Computed values

- AsOPr (space group Imm2): RPBE (remark: +0.45 eV on another face) RPBE adsorption energy of N 1.06 eV
- BiMg2O4 (space group P2221), carriers: electrons: HSE06 minimum vertical separation between the two lowest conduction bands near the CBM (HSE06, up to 5 eV) 0.22 eV